DFT results

r²SCAN with semicore states predicts that a Ga atom (bonded to 4 O at 1.81 to 1.99 Å) in low-density amorphous InGaZnO4 (5.24 g/cm³) (defect-free, quenched sample 6) (remark: such values missed their lab check; a learned potential made the glass) has a ⁷¹Ga quadrupole coupling C_Q (eQV_zz/h) of 26.6 MHz.
harmonic transition-state theory on r²SCAN+rVV10//rev-vdW-DF2 gives the reaction Ru(dmbd)(CO)* → Ru(dmbd)* + CO* on Ru(0001) (dmbd: 2,3-dimethylbutadiene) (remark: the same calculation in rev-vdW-DF2 missed its lab check on barriers) a log10(k_f/s⁻¹) at 200 °C of 8.8, a log10(k_f/s⁻¹) at 300 °C of 9.6, a log10(k_f/s⁻¹) at 400 °C of 10.2 and a base-10 logarithm of the per-site reverse rate constant in s⁻¹ at 300 °C and unit coverages of 9.2.
DD-r²SCAN predicts that a Hg-for-Si substitution (Hg_Si) in alpha-quartz silicon(IV) oxide (net spin 1 μB at charge -1 and 0 μB at charge -2, in a metastable form at charge -1) (remark: such barriers missed their lab check, and real ones can be far lower) has an electron capture barrier from Marcus theory (initial charge state -1) of 2.07 eV.
harmonic transition-state theory on RPBE//rev-vdW-DF2 gives cyclo[C(O)CH2CHCHCHCHCHCH]* → cyclo[C(O)CHCHCHCHCHCHCH]* + H* on Cu(111) a base-10 logarithm of the per-site reverse rate constant in s⁻¹ at 300 °C and unit coverages of 7.2 and a log10 of the reactive sticking probability at 300 °C of -21.7.
ωB97M-V//r²SCAN+rVV10 gives the reaction [C5H7O2]* + Hf(OtBu)4 → OtBu* + [C5H7O2]Hf(OtBu)3* (Hf(OtBu)4 = tetrakis(tert-butoxo)hafnium) at a full inhibitor layer of acetylacetone (enol) (bound by Hacac + OH* → C5H7O2* + H2O; 3.3 per nm²) on a-HfO2 (6.7 OH/nm²) (1.19 nm² cell) (remark: not checked against measurements; a higher saddle may lie on the way; an unconfirmed saddle; crowded by its periodic images; one patch of a glass that a learned potential made) an energy barrier with respect to the adsorbed state of 3.28 eV.
RPBE on rescaled r²SCAN geometries gives a self-supporting film (orientation (100), thickness 1.1 nm) of cubic molybdenum (Im-3m) (7 atomic layers, with 10.1 F atoms/nm² adsorbed in an ordered layer on the top face) a density of states at the Fermi energy per conductor atom of 0.824 states/(eV atom).
PBE0-D3(BJ) gives gaseous PdCl2(PMe3)2 a Pd-Cl bond distance, center to ligand of 2.303 Å, a Pd-P bond distance, center to ligand of 2.304 Å, an intrinsic atomic orbital charge on the central Pd of 0.40 e and a QTAIM charge on the central Pd of 0.33 e.
transition-state theory on r²SCAN+rVV10 predicts that the reaction H2O(g) → OH* + H* (dissociative adsorption) at two bonded surface atoms (bare Si and bare Si) on otherwise H-terminated Si(110) (1.25 nm² cell) (remark: this method missed its lab check on barriers) has a log10 of the rate in s⁻¹ per unoccupied site for gas-phase reactant at 1 Torr crossing the barrier at 600 °C of 4.8, a log10 of the rate in s⁻¹ per unoccupied site for gas-phase reactant at 1 Torr crossing the barrier at 800 °C of 4.3, a log10 of the rate in s⁻¹ per unoccupied site for gas-phase reactant at 1 Torr crossing the barrier at 1000 °C of 4.1, a log10(k/s⁻¹) from the adsorbed state at 400 °C of 9.9, a log10(k/s⁻¹) from the adsorbed state at 600 °C of 10.6 and a log10(k/s⁻¹) from the adsorbed state at 800 °C of 11.0.
r²SCAN+rVV10 predicts that one He atom on free-standing monolayer h-BN with a single N vacancy (the relaxed defect's two sides differ, and one is called the upper) has a change in zero-point energy on going from the free gas to the transition state for passing through of 0.106 eV.
scalar-relativistic PBE0 gives an isolated neutral Cu–I atom pair (lowest electronic state found, relative to the separate atoms) (remark: not checked against measurements) a pair potential V(r) at r = 1.3 Å of 37.74 eV, a pair potential V(r) at r = 1.4 Å of 23.19 eV, a pair potential V(r) at r = 1.5 Å of 13.74 eV, a pair potential V(r) at r = 1.6 Å of 7.543 eV, a pair potential V(r) at r = 1.8 Å of 0.812 eV and a pair potential V(r) at r = 2 Å of -1.946 eV.
LAK on r²SCAN geometries predicts that an O atom (bonded to 1 In and 3 Zn at 1.93 to 2.45 Å) in a-InZnO (In:Zn = 2:1) (defect-free, quenched sample 1) (remark: such values missed their lab check; a learned potential made the glass) has a ¹⁷O quadrupolar coupling constant C_Q of -1.46 MHz.
harmonic transition-state theory on r²SCAN+rVV10//rev-vdW-DF2 predicts that the reaction SiH2OC(CH3)(CHC(CH3)(O))* → SiHOC(CH3)(CHC(CH3)(O))* + H* on Si-terminated PtSi(011) (axes b < a < c) (remark: the same calculation in rev-vdW-DF2 missed its lab check on barriers; an earlier saddle may be higher; no saddle was found on the path) has a log10(k_f/s⁻¹) at 200 °C of 13.0, a log10(k_f/s⁻¹) at 300 °C of 13.1, a log10(k_f/s⁻¹) at 400 °C of 13.1 and a base-10 logarithm of the per-site reverse rate constant in s⁻¹ at 300 °C and unit coverages of 6.5.
r2SCAN meta-GGA predicts that Al replacing Hf in the W(110) / a-HfO2 / W(110) stack with 6.2 O atoms per nm² in excess (3.1 Å from the electrode's outer plane at interface 1, in the amorphous HfO2, at a site bonded to 7 O, 8.8×10¹³ per cm²) (remark: one site in one model) has a ΔN_Bader of the electrode due to the defect (positive for electrons gained) of -0.36, a d(Al–O), shortest bond of the Al atom of 1.85 Å and a q_B(Al), the net Bader charge of 2.59 e.
r²SCAN ΔSCF on HSE06 geometries predicts that a C atom (bonded to 1 H at 1.11 Å and 3 Si at 1.82 to 1.86 Å; bonded to the added H; 1.4 Å into the 4H-SiC from the interface at the Si face (0001) of 4H-SiC) at a regular C-C bond with added H (charge 0; spin moment 1 μB; 1.0 Å into the 4H-SiC from the interface at the Si face (0001) of 4H-SiC) in a stack of SiO2 on the polar faces of 4H-SiC (model 4) (remark: atoms' shifts narrowly missed their lab check; one small model of the interface; the mean of any spin-split line; the passivant doesn't stay bonded at the defect; the named bond stays whole, and another breaks) has a C 1s BE shift vs. the same atom without the defect of -0.96 eV.
one-shot HSE06 on r²SCAN+rVV10 orbitals and geometries predicts that a free-standing (111) slab of polar orthorhombic (Pca21) Hf0.5Zr0.5O2 with 2 cation layers (polar axis c, Hf and Zr in alternate planes, in-plane lattice relaxed, with areas as cut, bare, faces named by its polarization as cut) (remark: not checked against measurements; the film left that phase as it relaxed, and what it became depends on the search; the k-mesh can miss a band edge) has an ionization energy I at the face with positive polarization charge of 8.18 eV, an ionization energy of the negative polar surface of 8.58 eV, an electron affinity (positive polarization face) of 2.22 eV, an electron affinity (EA) on the face with negative polarisation charge of 2.62 eV and a calculated band gap (counting any surface states) of 5.96 eV.
HSE06 at r²SCAN's lattice gives a P–vacancy defect pair (P_Si–V_Si) in beta-trisilicon tetranitride (P63/m) (charge -3, Cs symmetry, local vibrational mode: the highest of 3 found about its light atoms, mainly a stretch of N-P) (remark: further local modes may be missing) a harmonic frequency of 1448 cm^-1.
rev-vdW-DF2 predicts that layer of F adatoms on the Al-terminated (100) surface of RuAl (1.07 nm² cell) (remark: not checked against measurements; the surface itself rearranges) has an average formation energy per adsorbate with respect to F2 gas, 11.2 adsorbates/nm² of -4.31 eV, an average formation energy per adsorbate with respect to F2 gas, 13.0 adsorbates/nm² of -4.24 eV and an average formation energy per adsorbate with respect to F2 gas, 14.9 adsorbates/nm² of -4.16 eV.
r²SCAN ΔSCF gives an O atom (of a hydroxyl; neighbours In at 2.16 Å (which has 5 O), In at 2.27 Å (6 O); H at 0.980 Å; 0.98 Å from the defect) at interstitial H (charge -1; as a hydroxyl; nearest metals In at 2.7 Å, In at 2.7 Å, In at 2.9 Å, In at 3.0 Å and Ga at 3.0 Å) in non-crystalline In–Ga–Zn oxide with [In]:[Ga]:[Zn] = 3:1:1 (remark: a learned potential made the glass; metals trap two of the electrons, and in HSE06 such forms are almost never as stable as charge +1; without the cell's charged background, about 0.2 eV higher per unit of positive charge) an oxygen 1s core-level binding energy minus its mean value in the film without defects of 1.21 eV.
ωB97M-V//r²SCAN+rVV10 predicts that Ge2H6 adsorbed on Si0.5Ge0.5(100)-(2×1), with one Cl on each dimer atom (1.22 nm² cell) (remark: not checked against measurements; a lower, reacted state exists; one random arrangement of the alloy) has a molecular adsorption energy, E(surface + molecule) − E(surface) − E(molecule) of -0.29 eV.